Calculated properties

* 1T-niobium diselenide: r²SCAN+D3(BJ) density of states within about 0.4 eV of the Fermi level 0.527 states/eV per atom
* La2Ti2O7 in C2/m, (110) surface, 11.6 Å film: DFT-PBEsol surface energy 0.79 J/m²
* La₂Ag₄InGa₃ in P4̄m2: DFT-PBEsol density of states within about 0.4 eV of the Fermi level 0.613 states/eV per atom
* Ti₃Ru₃Ni₂Al₂ (010) surface in Amm2, film thickness 4.1 Å: DFT-PBEsol work function 4.42 eV
* SrMgZnGa2 in I-4m2, (100) surface, 8.7 Å film: r²SCAN+D3(BJ)-ATM surface energy 1.09 J/m²
* SrCuMnSe₃ in P2₁/m: DFT-HSE06 (remark: doubtful: it includes the strain energy of another functional's geometry) formation energy -1.06 eV per atom
* Sb2AsS2 in C2/m, Mo substituting for Sb (3-fold site), 1 in 12: DFT-HSE06 (remark: doubtful: it includes the strain energy of another functional's geometry) substitution energy 1.15 eV
* Mn₆Ge₂P (101̄0) surface in P6̄2m, film thickness 10.9 Å: r²SCAN+rVV10 (remark: doubtful: it includes the strain energy of another functional's geometry) surface energy 1.96 J/m²
* In2Ga4Te3SSe2 in Cm: r²SCAN-L (remark: doubtful: it includes the strain energy of another functional's geometry) energy of mixing from InGa2Te2Se and InGa2S2Se in the Cm structure 16.97 meV/atom
* Si₇C₄Ge₃ in P1, neutral silicon vacancy (site 5 of 7), simulation box of 28 atoms: DFT-r2SCAN (remark: doubtful: the result may have an error that comes from the set-up or the analysis) mean outward shift of the defect site's first shell of neighbours 0.037 Å
* Pd₇Sn₄Pb₄ in Pm: PET-MAD-S 1.6 (machine-learned potential) formation energy -0.36 eV per atom
* Ta₅Mo (100) surface in C2/m, film thickness 14.7 Å: DFT-r2SCAN mean distance to the nearest neighbour 2.749 Å, distance between the film's outermost nuclei 12.74 Å, shortest distance between two atoms 2.669 Å
* Mg₂IrInO₆ in R3, nickel on the iridium site, 1 of 4 replaced: DFT-r2SCAN (remark: not the ground state) net spin moment of the cell 7 μB, largest spin moment on one atom 1.093 μB
* Fe₈Ga in Immm: HISS density of states within about 0.4 eV of the Fermi level 0.267 states/eV per atom, spin polarisation near the Fermi level -29.91 %, largest spin moment on one atom 2.980 μB
* PdGaAl in I4mm: DFT-PBEsol bulk modulus 132 GPa
* HfTa2Te6 in C2/m, sheet, 2 layers: HSE06+D3(BJ) work function 4.79 eV
* Ti₂MnIr₂CuGa₂ in P4̄m2, zinc on the gallium site, 1 of 8 replaced: HSE12s density of states within about 0.4 eV of the Fermi level 0.246 states/eV per atom
* Na₂ZnTiSSe₃ in Cm: DFT-HSE06 theoretical band gap 1.61 eV
* YCu2Zn in Pnma: DFT-PBEsol elastic Debye temperature 294.4 K
* trivanadium tetrasulfide in P6₃/m, carbon on the sulfur site (4-fold site), 1 of 16 replaced: SevenNet-l3i5 (machine-learned potential) substitution energy 2.87 eV
* RhCo3Pt in R3m: DFT-r2SCAN theoretical band gap 0.00 eV
* In₂Ga₂STe₃ (112̄0) surface in R3m, film thickness 4.1 Å: DFT-r2SCAN ionization energy 5.44 eV
* WInO₄ (010) surface in Cmmm, film thickness 3.5 Å: HSEsol theoretical band gap 0.00 eV
* Au4AgSn in C2/m, (010) surface, 13.2 Å film: r²SCAN+SOC work function 4.83 eV